Computed values

* KRb3Li4Te4 (I4mm), -1% biaxial strain in the (001) plane: PBEsol electron effective mass 0.23 m_0
* Cu2CdSiSe4 (Pmn21): LDA (remark: doubtful: the gap is so narrow that the bands may be inverted) electron effective mass 0.05 m_0
* Ta3FePt (Cmme): HSE06 magnetic moment per atom 0.50 μ_B/atom
* TiSe2 (Pa-3): LDA K_0 101 GPa
* MgLaNi2Sn2 (P-3m1): r2SCAN density of states within about 0.2 eV of the Fermi energy 0.602 states/eV per atom
* Re3MoS4Te4 (R3m): PBEsol calculated VBM–CBM gap 0.00 eV
* Ba2IrRhSb2F2 (P-4m2): WC calculated VBM–CBM gap 0.00 eV
* Y4AuAsSe2 (P2/m): LDA (remark: doubtful: it includes the strain energy of another functional's geometry) formation enthalpy -1.58 eV atom⁻¹